Relaxed structures from a DFT study of these cases:
- a Si dangling bond (backed by three N) with P in place of the Si near the interface of Si3N4 on the polar faces of Al0.25Ga0.75N
- a Si dangling bond (backed by three N) near the interface of Si3N4 on the polar faces of Al0.25Ga0.75N

They can include metastable forms and reference structures, such as a clean host or a free molecule. Learned potentials proposed many of the starting structures, and made any amorphous part.

A periodic cell (Al20Ga55H20N146PSi49, charge +2), relaxed in r2SCAN:
291
Lattice="11.4786 0 0 -0.4415 11.4701 0 -0.3003 -0.2072 23.7841" pbc="T T T"
N 6.922 2.519 0.41
N 10.147 1.235 0.471
N 0.039 6.653 0.525
N 9.226 4.465 0.68
N 6.136 4.978 0.678
N 0.743 3.528 0.838
N 5.239 8.044 0.834
N 2.104 8.905 0.807
N 10.53 9.703 0.795
N 4.262 11.065 0.759
N 1.59 0.422 0.911
N 3.79 2.694 0.86
N 3.088 5.79 0.894
N 8.293 7.399 0.888
N 7.439 10.481 0.956
Ga 8.781 2.595 1.192
Al 4.764 6.26 1.331
Ga 10.135 7.878 1.318
Al 9.236 10.997 1.304
Ga 6.423 0.136 1.414
Al 0.379 1.694 1.357
Ga 10.987 4.914 1.407
Ga 7.859 5.609 1.435
Ga 1.79 7.051 1.354
Al 0.809 10.19 1.392
Ga 3.295 0.874 1.454
Ga 2.539 4.108 1.46
Ga 6.971 8.639 1.506
Ga 3.869 9.289 1.478
Ga 5.507 3.228 1.595
N 8.733 2.521 3.17
N 9.206 10.95 3.209
N 6.503 0.262 3.298
N 0.335 1.766 3.262
N 10.955 4.854 3.307
N 7.81 5.563 3.344
N 4.828 6.327 3.289
N 1.732 7.115 3.343
N 10.093 7.851 3.27
N 0.845 10.082 3.3
N 3.46 0.958 3.381
N 5.635 3.32 3.435
N 2.564 4.063 3.397
N 6.932 8.637 3.406
N 3.888 9.325 3.391
Ga 1.647 0.443 3.936
Ga 10.073 1.253 3.923
Ga 9.187 4.303 3.934
Al 3.041 5.838 3.911
Ga 10.534 9.656 3.924
Ga 6.998 2.025 3.974
Ga 3.837 2.747 4.042
Ga 0.787 3.528 3.976
Al 6.08 5.096 3.982
Ga -0.04 6.622 3.99
Ga 8.325 7.364 3.967
Al 5.206 8.077 3.986
Al 2.119 8.86 3.986
Ga 7.45 10.445 3.953
Ga 4.308 11.148 4.032
N 2.994 5.851 5.831
N 1.677 0.464 5.89
N 10.077 1.241 5.866
N 6.977 1.961 5.901
N 0.764 3.551 5.916
N 9.237 4.301 5.873
N 6.095 5.054 5.85
N -0.04 6.568 5.929
N 8.323 7.371 5.891
N 5.181 8.131 5.861
N 2.153 8.859 5.88
N 10.521 9.662 5.865
N 7.4 10.47 5.888
N 3.876 2.753 5.95
N 4.362 11.136 5.963
Al 6.534 0.215 6.544
Ga 8.756 2.509 6.526
Ga 5.655 3.272 6.548
Ga 2.553 4.067 6.542
Al 10.97 4.81 6.52
Ga 7.865 5.568 6.498
Ga 4.762 6.33 6.527
Al 1.714 7.101 6.491
Ga 10.102 7.883 6.532
Ga 6.961 8.649 6.498
Al 3.884 9.365 6.518
Ga 9.197 10.927 6.535
Ga 3.436 0.962 6.582
Ga 0.369 1.745 6.564
Ga 0.817 10.146 6.556
N 6.527 0.219 8.432
N 10.982 4.795 8.409
N 7.821 5.558 8.424
N 1.721 7.099 8.375
N 6.937 8.631 8.434
N 3.916 9.333 8.402
N 3.414 1.002 8.529
N 0.407 1.703 8.524
N 8.749 2.507 8.453
N 5.624 3.288 8.49
N 2.602 4.012 8.488
N 4.82 6.321 8.473
N 10.098 7.915 8.464
N 0.838 10.194 8.518
N 9.202 10.92 8.479
Ga 9.193 4.318 9.037
Ga -0.046 6.607 9.029
Ga 8.308 7.365 9.017
Al 5.215 8.096 9.034
Ga 10.08 1.238 9.118
Ga 6.973 2.001 9.103
Al 3.89 2.761 9.114
Ga 0.831 3.521 9.142
Al 6.102 5.038 9.057
Ga 3.013 5.82 9.102
Ga 2.148 8.86 9.117
Ga 7.421 10.411 9.089
Ga 4.301 11.133 9.077
Al 1.708 0.455 9.178
Ga 10.55 9.697 9.192
N 6.125 5.002 10.945
N -0.02 6.644 10.948
N 8.339 7.383 10.922
N 5.207 8.089 10.917
N 3.898 2.766 11.008
N 9.19 4.313 10.954
N 2.961 5.842 11.044
N 7.427 10.412 11.044
N 4.259 11.05 11.01
N 1.683 0.456 11.098
N 10.065 1.296 11.056
N 7.035 1.981 11.066
N 0.813 3.496 11.136
N 2.176 8.808 11.08
N 10.553 9.756 11.206
Ga 10.963 4.869 11.532
Ga 6.461 0.167 11.595
Al 8.783 2.579 11.586
Ga 5.666 3.231 11.639
Ga 7.856 5.621 11.587
Ga 4.78 6.273 11.563
Ga 10.095 7.902 11.605
Ga 6.98 8.597 11.569
Al 3.925 9.268 11.615
Ga 3.472 0.97 11.719
Al 0.348 1.708 11.665
Al 1.666 7.073 11.681
Ga 2.6 4.059 11.795
Ga 9.127 11.025 11.763
Ga 0.94 10.118 11.872
H 0.229 1.507 13.244
H 3.73 1.127 13.298
N 6.093 0.001 13.426
N 8.942 2.942 13.392
N 10.794 5.198 13.458
N 8.074 5.768 13.499
N 5.006 6.106 13.459
N 9.994 7.816 13.498
N 6.979 8.281 13.455
N 1.395 7.152 13.554
N 4.058 8.691 13.563
N 5.577 3.14 13.733
N 2.954 4.268 13.672
N 9.024 -0.007 13.805
N 1.58 9.837 13.82
H 6.551 3.39 13.948
H -0.014 4.534 13.874
Si 9.146 4.563 13.939
Si 8.396 7.412 14.005
Si 5.488 7.615 14.046
H 4.264 9.627 13.953
Si -0.213 6.839 14.118
Si 4.558 4.654 14.22
H 0.443 2.657 14.306
Si 2.385 8.344 14.32
Si 5.605 1.339 14.447
H 9.324 10.968 14.354
Si 6.959 11.177 14.485
Si 8.838 1.718 14.571
N 0.553 3.39 15.021
Si 2.177 3.892 15.135
Si 0.907 10.615 15.114
N 7.259 1.378 15.152
N 1.537 0.816 15.411
N 10.679 10.656 15.535
N 9.199 4.322 15.61
N 3.378 2.74 15.735
N 8.468 7.849 15.715
N 4.662 0.461 15.782
N 10.091 1.836 15.783
N 5.69 7.645 15.761
N 6.591 10.167 15.79
N -0.378 6.785 15.875
Si 10.611 3.459 16.035
N 4.719 4.836 15.957
N 2.812 8.042 16.017
Si -0.097 0.814 16.141
Si 3.037 1.179 16.172
H 9.039 5.121 16.208
N 1.96 5.24 16.276
Si 7.039 8.577 16.29
Si 9.809 7.579 16.747
Si 4.557 3.346 16.849
Si 4.377 7.922 16.756
N 1.292 10.027 16.756
Si 5.269 10.851 16.768
H 6.43 2.052 16.908
Si 0.504 5.748 17.009
Si 3.457 5.389 17.069
Si -0.359 10.198 17.149
Si 2.513 9.161 17.446
N 4.254 9.569 17.404
N 11.066 4.208 17.482
N 5.726 2.368 17.586
H 6.804 6.019 17.718
N 2.652 1.353 17.843
N 10.308 8.912 17.793
N -0.137 0.316 17.87
N 6.875 0.107 18.023
N 9.395 6.432 17.95
N 4.067 6.696 17.971
N 7.093 8.749 18.011
N 3.532 4.005 18.089
H 2.071 0.624 18.23
H 8.781 2.135 18.445
N 0.608 6.739 18.453
Si 7.932 5.995 18.663
Si 7.386 10.345 18.723
Si 2.676 2.754 18.823
Si 10.076 3.88 18.923
Si 5.966 1.263 18.984
N 9.633 2.202 19
Si 10.566 6.514 19.226
N 2.11 8.844 19.187
Si 10.362 0.679 19.268
N 8.362 4.443 19.26
N 8.982 10.663 19.365
Si 10.118 9.294 19.488
Si 6.496 8.12 19.567
Si 4.271 6.279 19.691
N 4.986 -0.016 19.814
N 1.257 3.029 19.812
Si 1.609 7.267 19.791
N 10.922 4.985 19.95
N 3.714 2.391 20.145
N 5.428 4.915 20.099
N 2.565 5.855 20.145
N 7.49 6.86 20.121
N 4.895 7.921 20.142
N 6.392 2.474 20.223
N 9.9 7.774 20.176
N 6.628 9.757 20.162
Si 7.087 4.05 20.291
N 2.146 0.316 20.374
Si 1.715 10.058 20.42
Si 1.115 4.659 20.464
N -0.025 9.886 20.453
Si 4.78 9.733 20.636
Si 3.769 0.768 20.655
Si 4.921 3.374 20.652
Si 1.131 1.601 20.898
N 10.993 0.937 21.005
H -0.386 10.692 20.977
Si 8.69 7.389 21.314
N 0.705 7.376 21.42
H 0.169 8.244 21.375
N 3.137 9.845 21.514
Si 7.26 10.096 21.748
N 8.365 0.293 21.978
H 7.537 0.88 22.112
N 7.382 4.126 22.131
N 0.777 4.838 22.187
N 9.53 6.025 22.208
N 8.207 8.76 22.181
Si 9.809 1.263 22.34
N 5.529 10.142 22.258
N 4.044 0.882 22.352
N 1.692 2.311 22.396
N 10.139 3.037 22.381
N 4.757 3.446 22.396
Si -0.159 6.253 22.488
Si 9.036 4.405 22.697
Si 4.023 10.773 22.778
Si 3.411 2.335 22.921
Si 0.393 3.36 22.899
P 6.175 3.665 23.207
H 4.972 7.942 23.599
H 1.874 8.669 23.569
H 10.174 9.464 23.554
H 7.942 7.342 23.659
H 6.967 10.142 23.753

A periodic cell (Al20Ga55H20N146PSi49), relaxed in r2SCAN:
291
Lattice="11.4786 0 0 -0.4415 11.4701 0 -0.3003 -0.2072 23.7841" pbc="T T T"
H 7.316 10.305 0.019
N 10.226 1.197 0.512
N 0.067 6.633 0.561
N 9.234 4.389 0.675
N 6.074 4.989 0.712
N 7.023 1.964 0.796
N 3.882 2.719 0.823
N 2.143 8.899 0.833
N 10.577 9.679 0.82
N 4.321 11.083 0.77
N 1.655 0.422 0.934
N 0.829 3.53 0.874
N 3.127 5.808 0.93
N 8.32 7.367 0.906
N 5.265 8.039 0.891
N 7.489 10.416 1.008
Ga 8.767 2.499 1.247
Ga 10.159 7.853 1.332
Al 9.268 10.964 1.327
Ga 6.555 0.265 1.423
Ga 3.38 0.896 1.427
Al 0.437 1.688 1.371
Ga 5.717 3.158 1.4
Ga 10.997 4.87 1.411
Ga 7.874 5.56 1.389
Ga 1.814 7.051 1.374
Al 0.856 10.19 1.403
Ga 2.633 4.099 1.475
Al 4.771 6.285 1.452
Ga 7.006 8.627 1.536
Ga 3.918 9.334 1.482
N 9.241 10.936 3.239
N 0.377 1.756 3.28
N 8.807 2.513 3.255
N 10.985 4.844 3.32
N 7.834 5.539 3.324
N 10.115 7.841 3.29
N 0.873 10.078 3.315
N 6.54 0.201 3.371
N 3.505 0.958 3.375
N 5.681 3.317 3.353
N 2.604 4.06 3.415
N 4.842 6.329 3.362
N 1.754 7.111 3.369
N 6.96 8.611 3.443
N 3.91 9.32 3.409
Ga 1.7 0.444 3.921
Ga 10.113 1.242 3.945
Ga 7.015 2.008 3.929
Ga 9.214 4.287 3.941
Al 3.057 5.832 3.934
Ga 10.56 9.648 3.929
Ga 3.922 2.752 3.993
Ga 0.825 3.52 3.97
Al 6.105 5.054 3.962
Ga -0.018 6.61 3.991
Ga 8.341 7.335 3.961
Al 5.229 8.082 4.009
Al 2.149 8.858 3.989
Ga 7.468 10.431 3.969
Ga 4.355 11.143 4.028
N 6.112 5.046 5.848
N 1.698 0.462 5.891
N 10.102 1.23 5.895
N 6.993 1.958 5.899
N 3.901 2.752 5.931
N 0.781 3.548 5.922
N 9.255 4.304 5.892
N 3.004 5.849 5.852
N -0.026 6.562 5.94
N 8.338 7.358 5.899
N 5.194 8.132 5.886
N 2.167 8.856 5.891
N 10.54 9.654 5.879
N 7.426 10.456 5.919
N 4.372 11.131 5.98
Al 6.55 0.215 6.529
Ga 8.765 2.503 6.51
Ga 5.676 3.262 6.531
Ga 2.574 4.055 6.525
Al 10.984 4.806 6.519
Ga 7.877 5.559 6.494
Ga 4.78 6.323 6.516
Al 1.723 7.101 6.492
Ga 10.113 7.876 6.527
Ga 6.98 8.644 6.499
Al 3.894 9.369 6.52
Ga 0.834 10.148 6.549
Ga 9.215 10.919 6.542
Ga 3.457 0.966 6.563
Ga 0.389 1.741 6.559
N 6.531 0.22 8.431
N 10.984 4.796 8.414
N 7.82 5.558 8.428
N 1.717 7.105 8.38
N 6.938 8.63 8.441
N 3.913 9.334 8.408
N 3.415 1.008 8.522
N 0.411 1.706 8.529
N 8.752 2.508 8.451
N 5.626 3.289 8.486
N 2.604 4.013 8.483
N 4.821 6.321 8.472
N 10.096 7.917 8.467
N 0.839 10.198 8.521
N 9.206 10.92 8.492
Ga 9.191 4.317 9.028
Al 6.099 5.038 9.047
Ga -0.049 6.61 9.025
Ga 8.306 7.365 9.013
Al 5.213 8.097 9.025
Ga 10.08 1.241 9.111
Ga 6.974 2.003 9.09
Al 3.892 2.763 9.1
Ga 0.832 3.524 9.132
Ga 3.011 5.823 9.087
Ga 2.144 8.865 9.116
Ga 7.421 10.412 9.081
Ga 4.302 11.14 9.06
Al 1.711 0.46 9.169
Ga 10.551 9.698 9.19
N 6.109 5.01 10.938
N -0.041 6.653 10.946
N 8.323 7.39 10.92
N 5.189 8.098 10.909
N 3.887 2.774 10.997
N 9.175 4.32 10.95
N 2.941 5.855 11.031
N 7.415 10.417 11.041
N 4.245 11.058 10.998
N 1.673 0.465 11.093
N 10.053 1.304 11.055
N 7.024 1.988 11.061
N 0.797 3.504 11.13
N 2.156 8.819 11.083
N 10.539 9.764 11.208
Ga 10.945 4.878 11.525
Ga 4.762 6.283 11.547
Ga 6.449 0.173 11.583
Al 8.769 2.587 11.582
Ga 5.653 3.239 11.63
Ga 7.839 5.629 11.578
Ga 10.074 7.911 11.606
Ga 6.961 8.603 11.562
Al 3.907 9.278 11.603
Ga 3.463 0.979 11.703
Al 0.336 1.715 11.653
Al 1.642 7.082 11.678
Ga 2.583 4.068 11.774
Ga 9.111 11.033 11.758
Ga 0.918 10.132 11.875
H 0.216 1.501 13.23
H 3.725 1.139 13.285
N 6.066 0.006 13.408
N 8.918 2.955 13.391
N 10.755 5.22 13.447
N 4.972 6.125 13.441
N 6.937 8.289 13.446
N 8.034 5.778 13.492
N 1.341 7.179 13.544
N 9.944 7.835 13.499
N 4.01 8.714 13.546
N 2.919 4.293 13.643
N 5.543 3.153 13.717
N 8.991 0.008 13.804
N 1.508 9.865 13.826
H 6.513 3.4 13.946
H -0.052 4.555 13.865
Si 9.113 4.582 13.932
H 4.219 9.646 13.944
Si 8.348 7.422 14.009
Si 5.441 7.634 14.036
Si -0.263 6.859 14.122
Si 4.52 4.672 14.199
H 0.41 2.652 14.266
Si 2.326 8.377 14.307
Si 5.552 1.338 14.427
H 9.288 10.986 14.364
Si 6.923 11.182 14.478
Si 8.794 1.73 14.568
N 0.512 3.398 14.969
N 7.215 1.385 15.135
Si 2.134 3.909 15.102
Si 0.831 10.622 15.135
N 1.47 0.822 15.419
N 9.176 4.344 15.601
N 10.603 10.68 15.56
N 4.608 0.452 15.744
N 3.324 2.74 15.68
N 5.623 7.658 15.749
N 8.407 7.84 15.719
N 10.039 1.859 15.795
N 6.545 10.159 15.766
N 4.668 4.85 15.928
N -0.452 6.791 15.877
Si 10.589 3.476 15.997
N 2.734 8.091 15.983
Si -0.153 0.833 16.167
Si 2.986 1.189 16.157
H 8.995 5.12 16.225
N 1.91 5.277 16.218
Si 6.98 8.572 16.302
Si 4.295 7.946 16.726
Si 5.223 10.847 16.744
Si 4.492 3.356 16.809
Si 9.724 7.561 16.784
N 1.205 10.038 16.779
H 6.377 2.07 16.875
Si 3.401 5.411 17.041
Si 0.475 5.785 16.994
Si -0.448 10.216 17.177
N 4.188 9.589 17.367
N 5.632 2.339 17.526
N 11.085 4.178 17.451
Si 2.451 9.183 17.453
N 2.603 1.365 17.821
H 6.73 5.961 17.771
N 10.217 8.926 17.806
N -0.232 0.358 17.897
N 3.937 6.752 17.925
N 6.829 0.087 17.995
N 3.442 4.012 18.009
N 9.3 6.41 17.98
N 7.043 8.745 18.014
H 2.058 0.623 18.232
H 8.895 2.094 18.372
N 0.524 6.795 18.42
Si 7.828 5.88 18.744
Si 7.34 10.333 18.735
Si 2.708 2.753 18.829
Si 5.855 1.221 18.926
Si 10.119 3.917 18.877
N 8.418 4.326 19.108
N 9.504 2.193 19.196
Si 10.503 6.513 19.218
N 2.07 8.877 19.194
Si 10.345 0.647 19.376
N 8.947 10.656 19.416
Si 10.088 9.29 19.521
Si 6.475 8.091 19.595
Si 4.157 6.327 19.659
N 4.945 -0.09 19.777
Si 1.511 7.319 19.792
N 1.326 3.051 19.853
N 10.94 4.987 19.933
N 3.916 2.375 19.986
N 5.206 5.072 19.975
N 6.439 2.38 20.102
N 2.446 5.912 20.099
N 4.84 7.966 20.104
N 7.476 6.836 20.159
N 9.886 7.769 20.194
N 6.634 9.739 20.182
Si 7.833 3.27 20.31
N 2.18 0.361 20.39
N -0.028 9.916 20.44
Si 1.729 10.097 20.449
Si 5.08 3.518 20.483
Si 1.14 4.697 20.477
Si 3.825 0.806 20.64
Si 4.766 9.726 20.65
Si 1.164 1.628 20.931
N 11.024 0.931 21.04
H -0.396 10.696 20.996
Si 8.683 7.354 21.345
H 0.124 8.277 21.432
N 0.679 7.423 21.451
N 3.131 9.878 21.556
Si 7.272 10.09 21.771
N 7.757 3.808 21.891
N 8.413 0.289 22.051
N 0.817 4.868 22.201
N 9.574 6.022 22.244
N 8.213 8.742 22.196
N 4.159 0.956 22.317
N 4.681 3.638 22.266
N 5.542 10.146 22.259
Si 9.877 1.246 22.441
N 1.78 2.335 22.401
N 10.317 3 22.44
H 7.631 0.813 22.467
Si -0.146 6.265 22.521
Si 9.131 4.327 22.674
P 5.696 4.836 22.776
Si 4.067 10.825 22.801
Si 3.513 2.41 22.887
Si 0.5 3.375 22.935
H 1.916 8.67 23.594
H 10.207 9.447 23.58
H 7.97 7.348 23.682
H 4.996 7.903 23.654

A periodic cell (Al20Ga55H20N146PSi49, charge -2), relaxed in r2SCAN:
291
Lattice="11.4786 0 0 -0.4415 11.4701 0 -0.3003 -0.2072 23.7841" pbc="T T T"
H 7.289 10.407 0.037
N 10.156 1.273 0.54
N 0.035 6.648 0.534
N 9.238 4.352 0.633
N 3.919 2.739 0.839
N 10.553 9.717 0.827
N 4.298 11.095 0.79
N 7.007 1.97 0.852
N 6.071 5.039 0.862
N 8.312 7.364 0.911
N 5.245 8.085 0.919
N 2.115 8.921 0.852
N 1.636 0.455 0.964
N 0.936 3.573 0.968
N 7.469 10.436 1.03
N 3.091 5.836 1.06
Al 0.397 1.73 1.341
Ga 8.756 2.489 1.258
Ga 7.857 5.528 1.335
Ga 10.131 7.877 1.316
Al 9.24 11.031 1.305
Ga 6.528 0.283 1.446
Ga 3.372 0.939 1.417
Ga 5.747 3.224 1.394
Ga 10.998 4.855 1.387
Al 4.787 6.296 1.394
Ga 1.775 7.072 1.386
Al 0.834 10.223 1.41
Ga 6.996 8.636 1.524
Ga 3.899 9.348 1.499
Ga 2.701 4.105 1.553
N 9.228 10.959 3.244
N 0.36 1.78 3.284
N 8.793 2.534 3.29
N 10.977 4.861 3.315
N 7.849 5.557 3.329
N 10.106 7.865 3.288
N 0.858 10.102 3.328
N 6.524 0.213 3.401
N 3.495 0.978 3.386
N 5.677 3.333 3.387
N 4.835 6.367 3.385
N 1.725 7.142 3.394
N 6.954 8.63 3.447
N 3.89 9.341 3.432
N 2.619 4.071 3.488
Ga 1.686 0.475 3.901
Ga 10.101 1.265 3.941
Ga 7.005 2.03 3.927
Ga 9.204 4.31 3.939
Al 6.103 5.085 3.935
Al 3.064 5.866 3.906
Ga 8.33 7.343 3.942
Ga 10.541 9.67 3.918
Ga 3.937 2.763 4.013
Ga 0.822 3.54 3.96
Ga -0.038 6.626 3.984
Al 5.22 8.098 4.004
Al 2.131 8.881 3.996
Ga 7.46 10.445 3.962
Ga 4.338 11.161 4.032
N 6.109 5.065 5.849
N 1.69 0.48 5.893
N 10.096 1.243 5.907
N 6.987 1.971 5.916
N 0.772 3.565 5.93
N 9.251 4.32 5.907
N 2.995 5.874 5.857
N -0.04 6.576 5.947
N 8.331 7.377 5.901
N 5.188 8.156 5.896
N 2.155 8.876 5.904
N 10.53 9.669 5.882
N 7.42 10.471 5.928
N 3.899 2.763 5.96
N 4.361 11.147 5.995
Al 6.542 0.229 6.525
Ga 8.758 2.518 6.503
Ga 5.676 3.282 6.524
Ga 2.569 4.076 6.507
Al 10.976 4.82 6.518
Ga 7.87 5.576 6.482
Ga 4.774 6.34 6.497
Al 1.712 7.116 6.483
Ga 10.103 7.89 6.519
Ga 6.975 8.659 6.491
Al 3.886 9.384 6.518
Ga 0.822 10.167 6.541
Ga 9.206 10.933 6.537
Ga 3.447 0.979 6.563
Ga 0.382 1.758 6.551
N 6.523 0.229 8.437
N 10.977 4.808 8.421
N 7.813 5.571 8.429
N 1.707 7.117 8.38
N 6.932 8.64 8.445
N 3.905 9.345 8.413
N 3.407 1.016 8.531
N 0.405 1.717 8.533
N 8.746 2.518 8.456
N 5.621 3.302 8.492
N 2.597 4.026 8.482
N 4.814 6.333 8.471
N 10.088 7.929 8.471
N 0.829 10.21 8.524
N 9.198 10.93 8.497
Ga 9.183 4.328 9.021
Al 6.092 5.05 9.04
Ga -0.058 6.622 9.02
Ga 8.299 7.375 9.009
Al 5.207 8.107 9.018
Ga 10.073 1.251 9.104
Ga 6.967 2.014 9.084
Al 3.885 2.775 9.09
Ga 0.828 3.535 9.124
Ga 3.004 5.835 9.076
Ga 2.135 8.876 9.108
Ga 7.413 10.421 9.078
Ga 4.294 11.15 9.057
Al 1.702 0.47 9.165
Ga 10.543 9.707 9.187
N 9.167 4.325 10.949
N 6.103 5.017 10.935
N -0.05 6.66 10.946
N 8.317 7.394 10.921
N 5.184 8.106 10.908
N 3.88 2.782 10.993
N 2.933 5.863 11.027
N 7.408 10.422 11.043
N 4.239 11.064 10.998
N 1.664 0.47 11.091
N 10.046 1.308 11.054
N 7.017 1.994 11.061
N 0.79 3.51 11.13
N 2.149 8.824 11.081
N 10.532 9.767 11.213
Ga 10.938 4.884 11.52
Ga 4.755 6.291 11.538
Ga 6.442 0.179 11.584
Al 0.329 1.72 11.646
Al 8.762 2.591 11.575
Ga 5.646 3.244 11.625
Ga 7.832 5.633 11.577
Ga 10.066 7.915 11.611
Ga 6.956 8.607 11.562
Al 3.899 9.284 11.6
Ga 3.455 0.985 11.699
Al 1.633 7.088 11.675
Ga 2.577 4.076 11.768
Ga 9.105 11.038 11.757
Ga 0.912 10.137 11.873
H 0.209 1.503 13.223
H 3.702 1.139 13.278
N 6.062 0.009 13.41
N 8.916 2.952 13.386
N 10.748 5.218 13.444
N 4.967 6.131 13.43
N 6.935 8.287 13.447
N 8.028 5.771 13.495
N 1.329 7.177 13.542
N 9.934 7.83 13.505
N 4.004 8.715 13.541
N 2.913 4.301 13.635
N 5.538 3.154 13.711
N 8.987 0.004 13.801
N 1.507 9.86 13.816
H 6.507 3.402 13.941
H -0.057 4.553 13.859
Si 9.109 4.576 13.933
H 4.207 9.645 13.947
Si 8.34 7.415 14.021
Si 5.434 7.638 14.036
Si -0.273 6.854 14.129
Si 4.515 4.679 14.19
H 0.418 2.647 14.257
Si 2.32 8.372 14.307
Si 5.55 1.338 14.439
H 9.286 10.981 14.359
Si 6.917 11.178 14.483
Si 8.795 1.724 14.56
N 0.515 3.397 14.956
N 7.219 1.385 15.131
Si 2.137 3.912 15.1
Si 0.827 10.608 15.129
N 1.468 0.808 15.415
N 10.595 10.662 15.538
N 9.18 4.331 15.601
N 4.601 0.447 15.736
N 3.319 2.736 15.664
N 5.612 7.664 15.742
N 8.392 7.813 15.734
N 10.046 1.85 15.783
N 6.545 10.161 15.772
N 4.663 4.854 15.91
N -0.466 6.771 15.88
Si 10.599 3.466 15.989
N 2.723 8.079 15.976
Si -0.154 0.811 16.157
Si 2.982 1.188 16.156
H 8.996 5.099 16.234
N 1.913 5.275 16.215
Si 6.969 8.569 16.313
Si 4.283 7.941 16.727
Si 4.499 3.359 16.786
Si 9.704 7.52 16.81
N 1.185 10.008 16.761
Si 5.216 10.85 16.765
H 6.392 2.063 16.882
Si 3.406 5.408 17.047
Si 0.483 5.784 16.998
Si -0.469 10.186 17.161
N 4.166 9.587 17.349
N -0.377 4.161 17.442
N 5.628 2.344 17.495
Si 2.438 9.181 17.46
N 2.599 1.361 17.817
H 6.775 5.828 17.756
N 10.198 8.9 17.805
N -0.234 0.333 17.867
N 3.944 6.749 17.921
N 6.753 0.087 18.02
N 3.454 4 17.991
N 9.305 6.352 18.006
N 7.015 8.743 18.015
H 8.968 2.058 18.139
H 2.05 0.629 18.239
N 0.526 6.8 18.413
Si 2.788 2.734 18.849
Si 7.82 5.798 18.789
Si 7.287 10.34 18.755
Si 10.159 3.937 18.879
Si 5.726 1.256 18.962
N 9.446 2.136 19.048
N 8.48 4.298 19.241
Si 10.521 6.497 19.243
N 2.039 8.901 19.196
Si 10.34 0.623 19.34
N 8.923 10.647 19.373
Si 10.045 9.275 19.526
Si 6.463 8.075 19.598
Si 4.183 6.301 19.679
N 4.899 -0.168 19.798
Si 1.52 7.33 19.789
N 4.097 2.275 19.878
N 1.456 3.077 19.898
N 5.221 5.034 19.934
N 11.027 4.965 19.933
N 6.512 2.349 20.061
N 2.472 5.939 20.079
N 7.456 6.809 20.139
N 4.828 7.947 20.096
Si 8.061 2.917 20.175
N 9.86 7.748 20.199
N 6.628 9.703 20.202
N 2.15 0.386 20.42
N -0.077 9.948 20.438
Si 1.233 4.71 20.511
Si 1.695 10.119 20.47
Si 5.192 3.503 20.563
Si 3.818 0.765 20.673
Si 4.737 9.687 20.675
N 10.958 1.06 20.949
Si 1.144 1.677 20.974
H -0.457 10.719 20.998
Si 8.654 7.271 21.349
N 0.654 7.423 21.418
H 0.085 8.264 21.397
N 3.083 9.861 21.582
N 8.476 2.865 21.797
Si 7.259 10.015 21.808
N 8.397 0.16 22.055
N 4.72 3.613 22.245
N 0.963 4.929 22.231
N 9.57 5.894 22.167
N 8.181 8.642 22.21
H 7.572 0.716 22.305
N 4.177 0.94 22.331
Si 9.688 1.521 22.298
N 5.505 10.074 22.279
N 1.868 2.332 22.425
Si -0.135 6.232 22.501
N 10.64 3.054 22.595
Si 9.276 4.162 22.64
P 5.591 5.116 22.802
Si 4.054 10.809 22.82
Si 3.608 2.454 22.884
Si 0.717 3.437 23.029
H 1.9 8.695 23.614
H 10.199 9.493 23.586
H 7.947 7.349 23.686
H 4.966 7.886 23.678
